DFT results

formula, symmetry, system, theory, result
CoRhSbAs3, P2_1/c, without spin polarization, r²SCAN+rVV10, mass density 8.10 g/cm³; E_coh per atom 4.20 eV/atom
V5Pd4Au6, C2/m, -, r²SCAN, mass density 13.15 g/cm³; energy relative to competing phases 17 meV atom⁻¹; E_coh per atom 4.24 eV/atom; electronic density of states at the Fermi level N(E_F) 0.54 per eV per atom
GeRuO4, P2_1/c, -, r²SCAN, mass density 6.61 g/cm³; energy relative to competing phases 3 meV atom⁻¹; E_coh per atom 5.09 eV/atom
Zn3Fe2Al4Te12, P1, -, r²SCAN+rVV10, mass density 5.13 g/cm³; energy relative to competing phases 41 meV atom⁻¹; E_coh per atom 3.26 eV/atom